Calculated properties

When a nanosheet of monoclinic BiSb3Se2Te4 [Pm] (2 layers thick) is calculated with HSE06@PBE, the E_vac − E_CBM is 4.22 eV.
We ran optB86b-vdW on a nanosheet of trigonal InGaSe2 [P3m1] (2 layers thick) (remark: doubtful) and found that its E_vac − E_CBM is 4.89 eV.
When the (11-20) surface of AlH3 [R-3c] (6.7 Å film) is calculated with HSE06@PBE, the E_vac − E_CBM is 3.86 eV.
We ran LDA on the tetragonal In5N2P2As (100) surface [I-4m2] (5.9 Å thick film) and found that its E_vac − E_CBM is 4.91 eV.
When a nanosheet of 2H-tungsten ditelluride (2 layers thick) is calculated with HSE06, the E_vac − E_CBM is 3.55 eV.
When the orthorhombic KLaHf2O6 (100) surface [Imm2] (5.9 Å thick film) is calculated with PBEsol, the E_vac − E_CBM is 1.56 eV.
When the chalcopyrite magnesium germanium arsenide (110) surface (8.4 Å thick film) is calculated with PBEsol, the E_vac − E_CBM is 4.38 eV.
We ran PBE0@PBE on the hexagonal zinc telluride (10-10) surface [P63mc] (11.3 Å thick film) and found that its E_vac − E_CBM is 3.03 eV. As measured, ZnTe (cubic, F-43m) has an electron affinity of 3.5 eV.
When a nanosheet of Sb2As2P3I3 is calculated with PBE (remark: doubtful), the E_vac − E_CBM is 5.16 eV.
We ran r²SCAN on the α-cristobalite germania (001) surface (7.2 Å thick film) and found that its E_vac − E_CBM is 5.58 eV.
We ran PBE on a nanosheet of W2MoTe3Se3 (remark: doubtful) and found that its E_vac − E_CBM is 3.78 eV.
When the β-sodium disulfide (11-20) surface (6.8 Å thick film) is calculated with PBE, the E_vac − E_CBM is 2.86 eV.
When a nanosheet of monoclinic Sn2S3Se [Cm] (1-layer-thick film) is calculated with LDA (remark: doubtful), the E_vac − E_CBM is 5.67 eV.
We ran PBEsol+D3 on a sheet of TlGaSeTe [R3m] (2 layers) (remark: doubtful) and found that its E_vac − E_CBM is 3.87 eV.
We ran LDA on a sheet of AlOCl [Pmmn] (2 layers) and found that its E_vac − E_CBM is 1.99 eV.
We ran LDA on the trigonal InGaNAs (11-20) surface [P3m1] (5.6 Å thick film) and found that its E_vac − E_CBM is 4.91 eV.
When a nanosheet of Mo4TeSeS6 is calculated with PBE (remark: doubtful), the E_vac − E_CBM is 3.87 eV.
We ran PBEsol on the orthorhombic YSc3InN5 (010) surface [Imm2] (4.6 Å thick film) and found that its E_vac − E_CBM is 2.76 eV.
When the rhombohedral Cd5S3Se2 (11-20) surface [R3m] (6.4 Å thick film) is calculated with PBE+D3(BJ), the E_vac − E_CBM is 3.86 eV.
We ran PBE on the rhombohedral NaLaOSe (11-20) surface [R3m] (8.0 Å thick film) and found that its E_vac − E_CBM is 2.29 eV.
We ran PBE+D3(BJ) on the orthorhombic GeSiO4 (010) surface [Cmmm] (9.2 Å thick film) and found that its E_vac − E_CBM is 5.58 eV.
When a thin (11-20)-oriented layer of sodium bismuth sulfide (≈8-Å-thick layer, film plane {110} in the underlying cubic frame) is calculated with PBE, the E_vac − E_CBM is 2.94 eV.
When the orthorhombic SnGe (100) surface [Pmna] (H-terminated 8.6 Å slab) is calculated with PBEsol, the E_vac − E_CBM is 3.89 eV.
When the rhombohedral MgZnTe2 (11-20) surface [R3m] (4.4 Å thick film) is calculated with HSEsol, the E_vac − E_CBM is 2.84 eV.